PBE0 gives ordered Cs0.5K1.5H2SSe (space group P1) a photon energy at which the absorption coefficient reaches 10 μm⁻¹ of 5.531 eV, a reflectance R at λ = 589 nm of 6.805 %, a real refractive index (589 nm) of 1.706, a k at 589 nm of 0.000, a real refractive index (193 nm) of 2.018 and a k at 193 nm of 0.662.
r²SCAN+SOC predicts that the Heusler HfPd2Sn (110) surface (space group Fm-3m) (11.5 Å thick film) (remark: doubtful: it includes the strain energy of another functional's geometry) has a γ_surf of 1.4 J m⁻².
PBEsol predicts that Ta3TiVC5 (space group I4mm) has a ΔHf of -0.7 eV/atom.
HSE06 gives a neutral La vacancy (V_La) in LaScAl2 (space group Fm-3m) (calculated in a cell of 32 atoms) an electronic DOS in a window of about ±0.4 eV centered on the Fermi energy of 0.481 states/eV per atom.
PBEsol gives LaCo2Pt3 (space group Cmmm) a calculated Eg of 0.0 eV.
PBEsol predicts that the Cu4Zn3Al2 (10-10) surface (space group P-3m1) (10.8 Å thick film) has a γ_surf of 1.4 J m⁻².
PBEsol gives Sb on the Sn site (Sb_Sn) in Ag4Sn2Se5 (space group C2/m) (1/6 substitution) a substitution energy E_sub of 0.5 eV.
PBEsol predicts that Hf5Nb4C6 (space group P1) has a ΔHf of -0.8 eV/atom.
OFR2 gives DyPd2In (space group Fm-3m) a magnetization M of 1.2 μ_B/atom.
r²SCAN+D3(BJ) gives Al on the B site (Al_B) (6-fold site) in Ru2B3 (space group P63/mmc) (1/24 substitution) a substitution energy E_sub of 1.6 eV.
PBEsol gives Ba4H4Se4I3Br (space group Cm) a volume per atom of 33 Å3/atom.
HSE06 gives a (001) slab of CoNi2 (approx. thickness: 12 Å, orientation: {111} (parent cubic basis)) (remark: doubtful) a WF of 4.2 eV.
r²SCAN+D3(BJ) predicts that a 2D sheet of Sb2SeTe2 (space group P-1) (1L) has an ionization potential (IP) of 5.2 eV.
SevenNet-0 (machine-learned potential) gives the (0001) surface of Nb2V3Mo2 (space group R-3m) (12.5 Å film) a γ_surf of 3.0 J m⁻².
PET-MAD-S 1.6 (machine-learned potential) predicts that a neutral As vacancy (V_As) (site 1 of 3) in In4Al2P3As3 (space group R3) (24-atom supercell, referenced to the pure elements) has an E_f of 1.9 eV.
PBEsol gives a neutral P interstitial in La5PSe4 (space group I4/mmm) (30-atom cell, from the pure elements) an E_f of 1.5 eV.